Calculated properties

Within DFT-r2SCAN, O-site Se (Se_O) (2-fold site) in trigonal Ba3CaGe2O8 in P-3m1 (1 in 16) (remark: doubtful: two programs disagree under PBEsol) is found to have a substitution energy of 3.0 eV.
C-site N (N_C) (next to 3 Nb and 2 Ta) in hexagonal ordered Ta0.5Nb0.5C in P-6m2 (1 in 16) was studied in PET-OMAD-S (machine-learned potential), where its substitution energy equals -1.5 eV.
Within rVV10, Sc substituting for Ta (next to 5 Se and 1 Te) in Ta2W2Se7Te in Pm (1 in 4) is found to have a substitution energy of -0.6 eV.
Within DFT-r2SCAN, Rh-site Co (Co_Rh) in tetragonal GeRh2Zn in P4/mmm (1 in 16) is found to have a substitution energy of 1.2 eV.
Zn-site Fe (Fe_Zn) (site 3 of 4) in orthorhombic SSe5Zn6 in Pmm2 (1 in 24) was studied in r2SCAN+rVV10 (remark: doubtful: it includes the strain energy of another functional's geometry), where its substitution energy equals 1.3 eV.
Within DFT (LDA), N substituting for C in V3AlC2 in P63/mmc (1 in 16) (remark: doubtful: it includes the strain energy of another functional's geometry) is found to have a substitution energy of -1.7 eV.
Within r2SCAN+SOC, Ag substituting for Pt in Hf5Co2Pt in Fmmm (1 in 4) (remark: doubtful: it includes the strain energy of another functional's geometry) is found to have a substitution energy of 2.5 eV.
Within DFT-r2SCAN, La-site Zr (Zr_La) in orthorhombic LaPt2Y in Amm2 (1 in 6) is found to have a substitution energy of 0.4 eV.
Within DFT-HSE06, Al-site Ga (Ga_Al) in rhombohedral AlFeMnMoV in R3m (1 in 7) is found to have a substitution energy of 0.5 eV.
Ni-site Fe (Fe_Ni) (site 2 of 7) in monoclinic Ge4Ni7Pd in Pm (1 in 14) was studied in PET-OMat-S (machine-learned potential), where its substitution energy equals 0.6 eV.
Within DFT-r2SCAN, Ag-site Zn (Zn_Ag) (site 2 of 2) in orthorhombic Ag3NbSe2Te2 in Cmm2 (1 in 12) is found to have a substitution energy of 0.0 eV.
C substituting for N (next to 2 In, 3 Sc and 1 Y) in Y3Sc2InN6 in Cm (1 in 12) was studied in DFT-PBEsol, where its substitution energy equals 3.6 eV.
Ga substituting for Cu in stannite Cu2CdGeSe4 in I-42m (1 in 8) was studied in DFT-HSE06 (remark: doubtful: it includes the strain energy of another functional's geometry), where its substitution energy equals 1.6 eV.
Within r2SCAN+D3(BJ), Sc-site Al (Al_Sc) (site 3 of 4) in orthorhombic N8Sc7Y in Pmmm (1 in 14) is found to have a substitution energy of 2.7 eV.
Within WC, S substituting for As (site 1 of 2) in Ga2Al2As3Sb in Cmm2 (1 in 12) (remark: doubtful: it includes the strain energy of another functional's geometry) is found to have a substitution energy of -0.1 eV.
Within DFT-HSE06, Pb-site Bi (Bi_Pb) (next to 1 Se and 5 Te) in triclinic ordered PbSe0.25Te0.75 in P-1 (1 in 16) (remark: doubtful: it includes the strain energy of another functional's geometry) is found to have a substitution energy of 1.2 eV.